Calculations on CoAl4As4Se (space group #160) with PET-OMat-S (machine-learned potential) yield an average volume per atom of 23.1 Å³ per atom.

Calculations on ordered PbS0.25Se0.75 (space group #47) with DFT-HSE06 yield an average volume per atom of 28.7 Å³ per atom.